Simulation summary

* Ni4MnFe3 (space group I4/mmm, tetragonal): GGA-PBEsol (remark: doubtful: the cell and its end members may not have kept one structure) alloy formation enthalpy from the P4/mmm parent compounds NiFe and NiMn 11.11 meV per atom
* Ni2MnFe (space group P4/mmm): HSE (remark: doubtful: it includes the strain energy of another functional's geometry) alloy formation enthalpy from the P4/mmm parent compounds NiFe and NiMn 265.4 meV per atom
* Ni4Mn3Fe (space group I4/mmm, tetragonal): GGA-PBEsol (remark: doubtful: the cell and its end members may not have kept one structure) alloy formation enthalpy from the P4/mmm parent compounds NiFe and NiMn 42.07 meV per atom